DFT results

According to rev-vdW-DF2, an adlayer of Cp on Si-terminated tetragonal WSi2(112) (surface cell area 1.24 nm²) has an electron work function at a surface coverage of 0.8 nm⁻² of 4.30 eV, an adsorbate Bader charge, averaged over the adlayer, at 0.8 adsorbates/nm² of -1.59 e, an electron work function at a surface coverage of 1.6 nm⁻² of 4.39 eV, an adsorbate Bader charge, averaged over the adlayer, at 1.6 adsorbates/nm² of -1.11 e, an electron work function at a surface coverage of 2.4 nm⁻² of 4.48 eV and an adsorbate Bader charge, averaged over the adlayer, at 2.4 adsorbates/nm² of -0.95 e.